{"formula": "tetragonal TaCu2Al", "sg": "No. 123", "xc": "DFT-LDA", "c13 [GPa]": 155.0, "c33 [GPa]": 217.7, "c44 [GPa]": 132.4, "Poisson's ratio (Hill)": 0.323, "longitudinal sound velocity vl (polycrystalline) [km s⁻¹]": 5.139, "transverse elastic wave velocity in the polycrystal [km s⁻¹]": 2.627}
{"formula": "tetragonal ZrTa3C4", "sg": "No. 139", "xc": "SevenNet-l3i5 (machine-learned potential)", "softest optical mode frequency at q = 0 (negative if unstable) [cm-1]": 109.3}
{"formula": "monoclinic MoSTe", "sg": "No. 8", "case": "uniaxial strain ∥ [010]: -3%", "xc": "r2SCAN+D3(BJ)", "E_strained − E_unstrained [meV atom⁻¹]": 10.62, "uniaxial stress (tension positive) [GPa]": -5.335}
{"formula": "tetragonal ordered ZnS0.5Se0.25Te0.25", "sg": "No. 82", "xc": "DFT (PBEsol)", "orientationally averaged refractive index in the long-wavelength limit": 2.695}